{"formula": "TiP-type AsZr", "sg": "P6_3/mmc, no. 194", "xc": "phonons alone in r2SCAN, at 300 K", "electron mean free path λ at room temperature (r2SCAN) [nm]": 7.7}
{"formula": "tetragonal CuP2Si5", "sg": "P-4m2, no. 115", "xc": "DFT-r2SCAN", "mean atomic volume [A^3/atom]": 19}
{"formula": "tetragonal FeLiS2", "sg": "I-42d, no. 122", "xc": "DFT-HSE06", "calculated smallest direct band-gap energy E_g,dir [eV]": 2.71}
{"formula": "rhombohedral MgO3Si", "sg": "R3c, no. 161", "xc": "DFT-r2SCAN", "magnetic moment per atom [μ_B/atom]": 0.0}